DFT results

formula	symmetry	theory	remark	energy of mixing from Ca2MgSe3 and Sr2MgSe3 in the Immm structure [meV/atom]
SrCaMgSe3	C2/c	PBEsol	doubtful: the cell and its end members may not have kept one structure	6.959